compound	system	functional	remark	result
indium zinc oxide (amorphous, 1 In per 5 Zn)	O atom (neighbours Zn at 1.94 Å (which has 3 O), Zn at 2.01 Å (4 O), Zn at 2.01 Å (5 O), Zn at 2.04 Å (4 O); 3.33 Å from the defect) at interstitial H (charge -1; as H on metal; nearest metals Zn at 1.7 Å, Zn at 1.7 Å, Zn at 2.6 Å, In at 2.6 Å and In at 3.3 Å)	LAK ΔSCF on r2SCAN geometries	not checked against measurements; a learned potential made the glass; usually not the lowest form at this charge; without the cell's charged background, about 0.2 eV higher per unit of positive charge	XPS chemical shift ΔE_b of the O 1s level relative to its mean in the defect-free film 0.31 eV
(0001)-oriented wurtzite-phase ZnO, surface-hydroxylated to 5.6 bridging OH groups/nm²	O atom (bonded to C; accepting an H bond from O) of intact adsorbed acetylacetone (enol), coverage 0.92 per nm²	r2SCAN ΔSCF on r2SCAN+rVV10 geometries	not checked against measurements; the slab has an unscreened polarization field; at best metastable, as a reacted form is lower; a bond of the surface opens	O 1s XPS chemical shift from O bound to C in gas-phase acetylacetone (Hacac) -2.60 eV; initial-state part of the O 1s shift (relative to O bonded to C in gaseous Hacac) -1.10 eV; final-state (screening) contribution to the O 1s core-level binding-energy shift relative to O bonded to C in gaseous Hacac -1.50 eV
zircon (ZrSiO4)	fluorine incorporated on the oxygen sublattice adjacent to phosphorus incorporated on the silicon sublattice, charge 0, atom: O with 1 P at 1.57 Å and 2 Zr at 2.24 to 2.27 Å, 1.6 Å from the defect	r2SCAN ΔSCF	such values missed their lab check	E_B(O 1s) − E_B(O 1s, perfect crystal) 0.60 eV; initial-state term of ΔE_B(O 1s) (defective minus perfect crystal) 0.72 eV; final-state contribution to the O 1s core-level shift relative to the perfect crystal -0.12 eV
gallium zinc oxide (amorphous, 5 Ga per 1 Zn)	O atom (neighbours Ga at 1.80 Å (which has 4 O), Ga at 1.80 Å (4 O); 2.58 Å from the defect) at an O vacancy with one H 2.9 Å away (charge -1; as H on metal; the missing O was bonded to 3 Ga; the metals nearest to the vacant site are Ga at 1.5 Å, Ga at 1.6 Å, Ga at 2.1 Å, Ga at 3.1 Å and Ga at 3.5 Å)	HSE06 ΔSCF on r2SCAN geometries	not checked against measurements; a learned potential made the glass; metals trap two of the electrons; without the cell's charged background, about 0.2 eV higher per unit of positive charge	XPS chemical shift ΔE_b of the O 1s level relative to its mean in the defect-free film -0.76 eV
amorphous Ga2O3	O atom (of those within 4 Å) whose 1s level changes most at an O vacancy (charge 0)	HSE06 ΔSCF on r2SCAN geometries	not checked against measurements; a learned potential made the glass; some sites include a lasting rearrangement of the glass	O 1s BE shift vs. the defect-free film's O mean (average of 33 sites) 0.04 eV; minimum ΔE_B(O 1s) over 33 sites, referenced to the mean for O in the defect-free film -0.94 eV; O 1s core-level binding energy shift relative to the O average in the defect-free film (maximum over 33 sites) 0.78 eV; 1σ width of the O 1s core-level shift (CLS) distribution for 33 sites 0.52 eV; average O 1s chemical shift for oxygen bonded to 3 Ga (28 sites, relative to the mean oxygen binding energy in the defect-free film) 0.07 eV
all-amorphous Al2O3-on-SiO2 stack	O atom (bonded to 1 H at 1.01 Å and 2 Al at 1.75 to 1.85 Å; bonded to the added H; 2.3 Å into the amorphous Al2O3 from the interface) at an O vacancy with added 2 H (charge +4; 2.0 Å into the amorphous Al2O3 from the interface) in a stack	PBEsol ΔSCF on HSE06 geometries	atoms' shifts narrowly missed their lab check; one small model of the interface; includes a wider rearrangement of the stack; an unsure alignment; atoms move off their sites; the passivant doesn't stay bonded at the defect	O 1s BE shift vs. the same atom without the defect 3.61 eV; initial-state component of the O 1s CLS vs. the same atom in the defect-free cell 3.36 eV; final-state contribution to the O 1s core-level shift relative to the same atom without the defect 0.25 eV
amorphous Ga-Zn oxide (Ga:Zn = 1:5)	O atom (neighbours Ga at 1.98 Å (which has 4 O), Zn at 1.99 Å (4 O), Zn at 2.01 Å (4 O), Zn at 2.01 Å (4 O); 2.51 Å from the defect) at interstitial H (charge -1; as H on metal; nearest metals Zn at 1.7 Å, Ga at 1.8 Å, Zn at 2.2 Å, Zn at 3.0 Å and Zn at 3.1 Å)	r2SCAN ΔSCF	not checked against measurements; a learned potential made the glass; usually not the lowest form at this charge; without the cell's charged background, about 0.2 eV higher per unit of positive charge	XPS chemical shift ΔE_b of the O 1s level relative to its mean in the defect-free film 0.14 eV
adsorbate-free hexagonal La2O3(0001)	O atom (bonded to C, and to La of the surface; one of 3 alike) of intact adsorbed Mo(CO)6, coverage 0.83 per nm²	PBEsol ΔSCF on r2SCAN+rVV10 geometries	its lab check passed, but had no case like this; the substrate's O line converged slowly; a bond of the surface opens; a little less sure, as it converged slowly	O 1s relative binding energy (substrate line set to zero) 4.13 eV
nitrided SiO2 on Si0.75Ge0.25(110) pseudomorphically strained to Si	O atom (bonded to 2 Si at 1.62 Å with an angle of 128°; 3.1 Å from the defect's centre; 2.1 Å into the amorphous SiO2 from the interface) at an N dangling bond (backed by two Si) with O in place of the N (charge 0; 0.1 Å into the amorphous SiO2 from the interface) in a stack	r2SCAN ΔSCF on HSE06 geometries	atoms' shifts narrowly missed their lab check; one small model of the interface	ΔE_B(O 1s) referenced to the average line position inside the a-SiO2 layer without the defect -0.32 eV
all-amorphous HfO2-on-In2O3 stack	O atom (bonded to 3 In at 2.08 to 2.19 Å; 3.0 Å from the defect's centre; 3.1 Å into the amorphous In2O3 from the interface) at an In vacancy with added 3 H (charge +2; 3.5 Å into the amorphous In2O3 from the interface) in a stack	PBEsol ΔSCF on HSE06 geometries	atoms' shifts narrowly missed their lab check; one small model of the interface; includes a wider rearrangement of the stack	ΔE_B(O 1s) referenced to the average line position inside the a-In2O3 layer without the defect -0.50 eV; O 1s binding energy shift due to initial-state effects, relative to the line averaged over the interior of the amorphous In2O3 before the defect is introduced -0.43 eV; ΔBE(O 1s), final-state component, w.r.t. avg. BE inside defect-free a-In2O3 -0.07 eV
amorphous In-Ga-Zn oxide (In:Ga:Zn = 10:1:1)	O atom (neighbours Zn at 1.88 Å (which has 3 O), In at 2.18 Å (5 O), In at 2.29 Å (6 O), In at 2.36 Å (6 O); 2.85 Å from the defect) at an O vacancy (charge +2; the missing O was bonded to 2 In and 1 Zn; nearest metals In at 2.4 Å, Zn at 2.5 Å, In at 2.6 Å, In at 3.3 Å and In at 3.6 Å)	HSE06 ΔSCF on r2SCAN geometries	not checked against measurements; a learned potential made the glass; the structure isn't a minimum in HSE06; includes a lasting rearrangement of the glass; without the cell's charged background, about 0.2 eV higher per unit of positive charge	XPS chemical shift ΔE_b of the O 1s level relative to its mean in the defect-free film 0.30 eV
amorphous indium gallium zinc oxide with an atomic ratio of In:Ga:Zn = 4:1:1	O atom (of a hydroxyl; neighbours In at 2.23 Å (which has 5 O), In at 2.24 Å (6 O), In at 2.27 Å (6 O); H at 0.987 Å; 0.99 Å from the defect) at two interstitial H from a split H2 (charge 0; as one H on metal and a hydroxyl; the metals nearest to either H are In at 1.8 Å, In at 2.6 Å, In at 2.6 Å, In at 2.6 Å and In at 2.7 Å)	r2SCAN ΔSCF	a learned potential made the glass	XPS chemical shift ΔE_b of the O 1s level relative to its mean in the defect-free film 1.83 eV